Calculated properties

Q: What does DFT (r2SCAN) give for Zr4RuRh3 in Amm2, #38 (remark: doubtful: the cell and its end members may not have kept one structure)?
A: The energy of mixing ΔE_mix (reference states: ZrRh and ZrRu, both in space group Cmcm) is -28.88 meV atom⁻¹.

Task: estimate the hybrid DFT (HSE06) result for TaNbMoMn in P4mm.
Answer: near-Fermi-level density of states (DOS, window half-width ≈ 0.2 eV) 0.643 states/eV per atom and mean carrier speed at the Fermi energy 5.038 10⁵ m/s